Calculated properties

Formula  Space group  Theory  Result
orthorhombic Ag1 Rb1 S1  #63  r2SCAN+rVV10  c-axis hole mass m<sub>h</sub>,c 0.79 m₀; effective mass of holes in the a direction 1.1 m₀; m<sub>h</sub>* (∥ b) 3.5 m₀
orthorhombic B1 Pt1 Rh1  #31  r2SCAN  average Bader volume per Rh atom 14.6 Å3; average Bader volume per Pt atom 16.9 Å3; average Bader volume per B atom 5.8 Å3